DFT results

formula  symmetry  functional  remark  highest-frequency Γ mode without LO–TO splitting [1/cm]
C4H8N2Se4  C2/m, No. 12  rVV10  without LO-TO splitting  3095
Ti7Pb  I4/mmm, No. 139  PET-MAD-S 1.6 (machine-learned potential)  without LO-TO splitting  231
H4Pb2CuO4Br2  P4mm, No. 99  SevenNet-l3i5 (machine-learned potential)  without LO-TO splitting  3452
RbNCO  R3m, No. 160  DFT-PBEsol  without LO-TO splitting  2191
IrGe  P6_3mc, No. 186  HSEsol  without LO-TO splitting  278
InScSe2  P4/mmm, No. 123  PET-OMat-S (machine-learned potential)  without LO-TO splitting  151
Ta3Ni4  I4/mmm  EAM (force field)  doubtful: it relaxed to a cell whose proportions differ from the given one's by over 8%; without LO-TO splitting  245
InBN2  P3m1, No. 156  DFT-PBEsol  without LO-TO splitting  1136